DFT results

Task: estimate the r2SCAN+rVV10 result for iron thiogallate [#164].
Answer: net magnetic moment μ 0.0 μB per atom